Formula	Space group	Case	experimental value	Method	Result
orthorhombic Ni3YSi2	Imma	(1 2 1) surface plane, NSP calculation	-	r²SCAN	work function 4.1 eV
α-VSr2O4	-	element: V	-	PBEsol+U+V	average linear-response Hubbard U 6.61 eV; average metal–ligand intersite Hubbard V from linear response 1.51 eV; d character of the VBM (PBEsol+U+V) 31 %
rhombohedral Pt2S3	R-3m	-	-	r2SCAN+rVV10	degree of current spin polarization (negative when minority-spin dominated) 0.00 %; RMS Fermi velocity v_F,rms 4.98 10⁵ m/s; minimum plasma energy ħω_p over all directions 0.64 eV; ρλ 33.3 10⁻¹⁶ Ω m²; ρλ along the best axis 22.7 10⁻¹⁶ Ω m²; resistivity–mean free path product along the least favorable axis 500.4 10⁻¹⁶ Ω m²
monoclinic Zn2Zr4O	C2/m	-	-	isotropic Eliashberg theory in r2SCAN	superconducting transition temperature from isotropic Eliashberg theory 6.3 K
orthorhombic ZnMgCa2	Cmcm	-	-	r²SCAN	rigidity modulus 13 GPa; Young modulus 35 GPa
Ag3Mo3O9(AsO4)	P-1	-	-	HSE06	calculated band gap 3.2 eV
cubic WMgSrBaO6	F-43m	-	-	r2SCAN+rVV10	mass density 6.89 g/cm3; energy relative to competing phases 11 meV per atom; crystal binding energy relative to isolated atoms 6.22 eV atom⁻¹
NaAgGa2O4	I-4	-	-	ensemble Monte Carlo (on r2SCAN's valleys corrected by HSE06)	MC-simulated electron mobility μ_n along the applied field 150 cm2/V·s; mean electron energy ⟨E⟩ (F = 300 kV/cm) 0.468 eV; average electron velocity over the first 50 nm at 300 kV/cm 1.92 10⁷ cm/s; electron drift velocity v_d at E = 300 kV/cm 2.17 10⁷ cm/s
tetragonal Fe2B	I4/mcm	-	density = 7.32 g/cm³ (tetragonal)	r²SCAN	mass density 7.42 g/cm3; energy relative to competing phases -28 meV per atom; crystal binding energy relative to isolated atoms 5.41 eV atom⁻¹; D(E_F) 0.51 per eV per atom
orthorhombic CrScOSe2	Pnma	-	-	r²SCAN	mass density 5.18 g/cm3; energy relative to competing phases 128 meV per atom; crystal binding energy relative to isolated atoms 4.98 eV atom⁻¹
monoclinic Zn2HgMg2Se5	C2	temperature: 900, bands: hse06, carriers: electrons, doping: 19	-	AMSET without the carriers' screening of phonons (r2SCAN's bands fitted to HSE06's, with spin-orbit coupling)	μ_e (AMSET, 900 K) 45 cm2/V·s; AMSET electron mobility along the second-best axis at 900 K 46 cm2/V·s; Fröhlich scattering fraction for electrons in the impurity-free crystal at 900 K 97 %; Fröhlich scattering rate for electrons in the pristine material at 900 K 189.9 per ps; electron mobility at n = 10¹⁹ cm⁻³ and 900 K (AMSET) 40 cm2/V·s; electron conductivity σ_n at 900 K (10¹⁹ electrons/cm³, AMSET) 65 S/cm
hexagonal Ca5P3O12	P63/m	-	-	Boltzmann equation in r2SCAN	mean fractional phonon linewidth at T = 300 K from r²SCAN Boltzmann transport calculations 8.92 %